DFT results

gaseous Zr(CH2Ph)Cl3, name: (benzyl)trichlorozirconium / binary-encounter-Bethe (BEB) theory on Hartree-Fock orbitals with an ωB97M-V threshold (remark: not checked against measurements; Hartree-Fock's electronic state may differ from DFT's) / maximum total ionisation cross section by electron impact 27.1 Å² / electron energy E_max at peak ionization cross section 74 eV
gaseous InHBr2, name: dibromohydridoindium / binary-encounter-Bethe (BEB) theory on Hartree-Fock orbitals with an ωB97M-V threshold (remark: not checked against measurements) / maximum total ionisation cross section by electron impact 12.2 Å² / electron energy E_max at peak ionization cross section 64 eV
gaseous RhCp(PF3), name: (cyclopentadienyl)(trifluorophosphine)rhodium / binary-encounter-Bethe (BEB) theory on Hartree-Fock orbitals with an ωB97M-V threshold (remark: not checked against measurements; Hartree-Fock's electronic state may differ from DFT's; a ground state's spin is unsure) / maximum total ionisation cross section by electron impact 20.9 Å² / electron energy E_max at peak ionization cross section 86 eV
gaseous C2F5I, name: pentafluoroiodoethane / binary-encounter-Bethe (BEB) theory on Hartree-Fock orbitals with an ωB97M-V threshold (remark: not checked against measurements) / maximum total ionisation cross section by electron impact 11.5 Å² / electron energy E_max at peak ionization cross section 96 eV
gaseous NbF2Cl, name: chlorodifluoroniobium / binary-encounter-Bethe (BEB) theory on Hartree-Fock orbitals with an ωB97M-V threshold (remark: not checked against measurements; Hartree-Fock's electronic state may differ from DFT's) / maximum total ionisation cross section by electron impact 8.86 Å² / electron energy E_max at peak ionization cross section 88 eV